Calculated properties

Calculations on Al substituting for Ge (site 3 of 5) in Ge5Si3 [P3m1] (5% Al) with GFN1-xTB (tight binding) yield a calculated gap between filled and empty levels of 0.000 eV.
With PBE+D3, we obtain for an atomically thin sheet of BiSbS₃ [R3m] (3 layers) (remark: doubtful) an ionization energy of 5.72 eV.
With PBEsol, we obtain for the (112̄0) surface plane of CuPt-type InAlP₂ (10.0 Å film) a surface energy of 0.79 J/m2.
Calculations on Al7InP6As2 [C2] with PBE+rVV10L (remark: doubtful: it includes the strain energy of another functional's geometry) yield a formation energy of -0.51 eV/atom.